Calculated properties

hybrid DFT (HSE06) predicts that the C_i–H_i center in Si (charge 0, spin 1/2, about C1 symmetry) has a total spin population on the C atoms of 0.02 electrons, a total spin population on the H atoms of 0.00 electrons and a total spin population on the Si atoms of 0.98 electrons.
transition-state theory on rev-vdW-DF2//r²SCAN+rVV10 gives the reaction C6H13S* → C6H13* + S* at a full inhibitor layer of hexanethiol (bound by HexSH → C6H13S* + ½ H2; 5.7 per nm²) on clean (0001) surface of ruthenium (1.57 nm² cell) (remark: r2SCAN+rVV10 missed its lab check on layers' densities and losses; the products may lie far above their lowest places) a log10 of the rate constant of the reverse reaction in s⁻¹ at 250 °C of 10.5.
optB88-vdW//r²SCAN+rVV10 predicts that the reaction O-H* + WF6 → O-WF5* + HF at a full inhibitor layer of acetic acid (bound by AcOH + OH* → C2H3O2* + H2O; 5.4 per nm²) on a-Al2O3 with an OH site density of 7.2 sites/nm² (1.11 nm² cell) (remark: not checked against measurements; one patch of a glass that a learned potential made; the reference layer relaxed to a lower form; the slab has a lower form) has an E(separated products) − E(separated reactants) of 1.20 eV.
PBEsol (partly with r²SCAN force constants) + T-matrix and Boltzmann transport predicts that interstitial Ti in C (space group Fd-3m) (neutral, 1e20 defects/cm³) (remark: the same calculation in r2SCAN missed its lab check; from a small supercell, whose images affect the defect strongly) has an average inverse relaxation time for phonon-defect scattering at 4 THz of 1.3 ns⁻¹, an average inverse relaxation time for phonon-defect scattering at 6 THz of 9.5 ns⁻¹, an average inverse relaxation time for phonon-defect scattering at 8 THz of 72 ns⁻¹, an average inverse relaxation time for phonon-defect scattering at 12 THz of 200 ns⁻¹, an average inverse relaxation time for phonon-defect scattering at 16 THz of 220 ns⁻¹ and an average inverse relaxation time for phonon-defect scattering at 24 THz of 230 ns⁻¹.
optB88-vdW//r²SCAN+rVV10 gives the reaction Ru(PhEt)(Et-chd) → Ru(PhEt)* + Et-chd (Ru(PhEt)(Et-chd) = (1-ethyl-1,4-cyclohexadiene)(ethylbenzene)ruthenium) on methylated a-SiO2 slab modeling SiOCH, bearing 2.8 Si-CH3 groups and 1.4 OH groups per nm² (1.45 nm² cell) (remark: r2SCAN+rVV10 missed its lab check on barriers; a lower path may exist; from a constrained structure, not a true saddle; one patch of a glass that a learned potential made; the slab may have a lower form) an activation energy from the adsorbed state of 1.81 eV and an ETS − E(separated reactants) of 0.67 eV.
transition-state theory on HSE06-D3(BJ)//r²SCAN+rVV10 gives the reaction [C4H12NSi]* + Ru(tmm)(CO)3 → [C4H12NSi]Ru(tmm)(CO)2* + CO (Ru(tmm)(CO)3 = tricarbonyl(trimethylenemethane)ruthenium) at a full inhibitor layer of bis(dimethylamino)dimethylsilane (bound by SiMe2(NMe2)2 + H* → SiC4H12N* + C2H7N; 2.0 per nm²) on β-Si3N4(0001) with 6.0 OH/nm² and 6.0 NH/nm² (1.50 nm² cell, gas at 10 Pa) (remark: not checked against measurements; an unconfirmed saddle; the slab has a lower form; with estimated vibrations) a lg(r_net / s⁻¹) per site, competing pathways excluded, T = 150 °C of -19.4, a lg(r_net / s⁻¹) per site, competing pathways excluded, T = 250 °C of -15.8 and a lg(r_net / s⁻¹) per site, competing pathways excluded, T = 350 °C of -13.4.
r²SCAN+rVV10 predicts that initially clean monoclinic ZrO2(-111) with 0.8 HCl per nm² adsorbed (1.33 nm² cell) has a Bader charge state (average net charge) of newly added Cl attached to 1 Zr of -0.73 e and an average Cl–Zr distance for added Cl with 1 bonded Zr neighbours of 2.580 Å.
scalar-relativistic ωB97M-V gives the Al + Ni system (two neutral atoms in free space) (lowest electronic state found, relative to the separate atoms) (remark: not checked against measurements) an interaction energy at a separation of 1.1 Å of 31.64 eV, an interaction energy at a separation of 1.2 Å of 19.33 eV, an interaction energy at a separation of 1.3 Å of 11.71 eV, an interaction energy at a separation of 1.4 Å of 6.840 eV, an interaction energy at a separation of 1.5 Å of 3.666 eV and an interaction energy at a separation of 1.6 Å of 1.593 eV.
RPBE//rev-vdW-DF2 gives the reaction SiCl3CH3* → SiCl2CH3* + Cl* on Si-terminated HfSi(210) (axes b < c < a) (remark: the reactant is unbound in this method, so this means little) an activation energy (Ea) relative to the adsorbed reactant state of 0.45 eV.
r²SCAN+rVV10 predicts that Si2H6 over W(110) half covered by a (2×1) O adlayer in threefold hollows (coverage 0.88 per nm², intact) (remark: at best metastable, as a reacted form is lower in r2SCAN+rVV10) has a shortest H-W bond length between adsorbate and surface of 1.95 Å, a largest change in Si–H bond distance upon adsorption of 0.067 Å and a largest-magnitude change in Si-Si bond length on adsorption (signed) of 0.007 Å.
r²SCAN+rVV10//rev-vdW-DF2 predicts that the reaction Mo(PhMe)2(g) + 28/3 O3(g) → Mo(s) + 14 CO2(g) + 8 H2(g) (remark: this method missed its lab check, putting depositions too far uphill) has a reaction energy without zero-point or thermal corrections of -70.94 eV, a free energy of reaction, ΔGr, at 200 °C and a partial pressure of 1 bar for each gas of -79.00 eV, a free energy of reaction, ΔGr, at 300 °C and a partial pressure of 1 bar for each gas of -80.48 eV and a free energy of reaction, ΔGr, at 400 °C and a partial pressure of 1 bar for each gas of -81.97 eV.
harmonic transition-state theory on optB88-vdW//rev-vdW-DF2 predicts that the reaction Pt(MeCp)(CH3)2* → Pt(CH3)2* + (MeCp)* on Si-terminated PtSi(011) (axes b < a < c) (remark: the same calculation in rev-vdW-DF2 missed its lab check on barriers; a pose with a barely broken bond is lower; the barrier may be far too high, as the path may not begin at the reactant's lowest pose) has a log10 of the reverse rate coefficient in s⁻¹ per surface site at 300 °C, for unit coverages of the reacting species of 1.3.